{"formula": "bare Cu(111)", "case": "surface Cu atom (bonded to H and 9 Cu; level with the adsorbate-free surface's top heavy atom; one of 2 alike) beside the adsorbed product of the step NH2* → NH* + H* (earlier: NH2 is adsorbed alone), coverage 1.14 per nm²", "xc": "RPBE ΔSCF on r2SCAN+rVV10 geometries", "remark": "the product may have lower forms", "core-level Cu 2p3/2 binding energy (from the Fermi level, calibrated to one measured line) [eV]": 932.72, "core-level Cu 2p3/2 binding-energy shift (relative to the substrate's own line) [eV]": -0.09}
{"formula": "clean Cu₂O(111) slab", "case": "surface Cu atom (bonded to H and O, and to Si of the adsorbate; 0.7 Å below the adsorbate-free surface's top heavy atom) beside reacted trisilylamine (split into H8NSi3 (on Cu and O) and H (on Cu)), surface coverage 0.81 nm⁻²", "xc": "r2SCAN ΔSCF on r2SCAN+rVV10 geometries", "remark": "its lab check passed, but had no case like this; another termination may be more stable; the surface is metastable, as it has a lower form; its calibration, in a metal, may not carry over; other products may be lower; less sure for a transition metal in a compound", "core-level Cu 2p3/2 binding energy (from the vacuum level of the adsorbate-free surface, calibrated to one measured line) [eV]": 938.02}